formula, symmetry, case, method, result
diamond cubic Si, Fd-3m, C-F pair (C_i–F_i), HSE06, net spin magnetic moment m_s at defect charge 0 1 μ_B; net spin magnetic moment m_s at defect charge -1 0 μ_B
InGaZnO4, P2/m, "O-site vacancy (V_O), an ordered alloy", HSE06, net spin magnetic moment m_s at defect charge +2 0 μ_B; net spin magnetic moment m_s at defect charge 0 0 μ_B
wurtzite GaN, -, Ge-H pair (Ge_Ga–H_i), HSE06, net spin magnetic moment m_s at defect charge +2 0 μ_B; net spin magnetic moment m_s at defect charge 0 0 μ_B
ZB GaAs, -, As-Zn pair (As_Ga–Zn_Ga), HSE06, net spin magnetic moment m_s at defect charge +1 0 μ_B; net spin magnetic moment m_s at defect charge 0 1 μ_B; net spin magnetic moment m_s at defect charge -1 0 μ_B
ferroelectric orthorhombic HfO2, -, Sc-for-Hf substitution (Sc_Hf), HSE06, net spin magnetic moment m_s at defect charge 0 1 μ_B; net spin magnetic moment m_s at defect charge -1 0 μ_B
alpha-quartz GeO2, -, F-Y pair (F_O–Y_Ge), HSE06, net spin magnetic moment m_s at defect charge +1 1 μ_B; net spin magnetic moment m_s at defect charge 0 0 μ_B; net spin magnetic moment m_s at defect charge -2 0 μ_B
wurtzite ZnO, P63mc, Cu-H pair (Cu_Zn–H_i), HSE06, net spin magnetic moment m_s at defect charge +1 1 μ_B; net spin magnetic moment m_s at defect charge 0 0 μ_B
cubic Y2O3, -, N-Si pair (N_O–Si_Y), HSE06, net spin magnetic moment m_s at defect charge +4 0 μ_B; net spin magnetic moment m_s at defect charge +3 1 μ_B; net spin magnetic moment m_s at defect charge +2 0 μ_B; net spin magnetic moment m_s at defect charge +1 1 μ_B; net spin magnetic moment m_s at defect charge 0 0 μ_B; net spin magnetic moment m_s at defect charge -2 0 μ_B